| Compound | Space group | Theory | Formation enthalpy [eV per atom] | experiment |
|---|---|---|---|---|
| K8Na3Tl13 | R-3m | r2SCAN | -0.20 | - |
| C5H5NICl | P2_1/m | r²SCAN+rVV10 | -0.10 | - |
| intermetallic SrMg2Sn2 | I4/mmm | r2SCAN | -0.51 | - |
| intermetallic La2Cu4InSn3 | P-4m2 | r2SCAN | -0.50 | - |
| intermetallic Sc5Pt2Au2 | Cmce | r2SCAN | -0.99 | - |
| intermetallic Pd12Cu3Ga | P4/mmm | r2SCAN | -0.16 | - |
| BaBi2 | P21/m | r²SCAN+rVV10 | -0.82 | - |
| potassium thallium cobalt fluoride KTl2Co2F7 | C2 | r²SCAN+U | -2.36 | - |
| Rh6B3As | P2_1/m | r2SCAN | -0.36 | - |
| sodium americium oxide Na2AmO3 | C2/c | r2SCAN | -2.39 | - |
| RaSr4Ti5O15 | P4/mmm | r2SCAN | -3.41 | - |
| magnesium cobalt germanide MgCo4Ge6 | I-42m | r2SCAN | -0.12 | - |
| TbOF | R-3m | r2SCAN | -4.24 | - |
| zinc antimonide Zn3Sb2 | P-42_1m | r2SCAN | -0.05 | Zn3Sb2 (phase not stated): formation enthalpy -30.5 kJ/mol (298 K) |
| erbium iron germanide Er3Fe4Ge4 | Immm | r2SCAN | -0.53 | - |
| intermetallic La2Pd3Ga5 | Ibam | r2SCAN | -0.85 | - |
| rubidium silver vanadium telluride Rb2Ag2VTe4 | C222 | r²SCAN+rVV10 | -0.64 | - |
| vanadium antimonide VSb2 | Fddd | r2SCAN | -0.04 | - |
| intermetallic La6CoIn2 | C2/m | r2SCAN | -0.36 | - |
| calcium lead zinc fluoride CaPbZn2F8 | I-4 | r2SCAN | -2.97 | - |
| lanthanum iron boride La2Fe14B | P4_2/mnm | r2SCAN | -0.01 | - |
| LaPd4Cu | Cmmm | r2SCAN | -0.60 | - |
| francium nickel bromide Fr2NiBr5 | I4mm | r²SCAN+U+rVV10 | -1.19 | - |
| intermetallic Mg6Ag2Zn | Immm | r2SCAN | -0.09 | - |